Calculated properties

## Ba2MnTe3 (Pnma), temperature: 500, grain: 50
r2SCAN results
share of the heat-carrying phonons' scattering that is by four-phonon collisions at 500 K by the Boltzmann equation in r2SCAN: 13.2 %
free path beyond which half of the heat is carried at 500 K by the Boltzmann equation in r2SCAN: 11.2 nm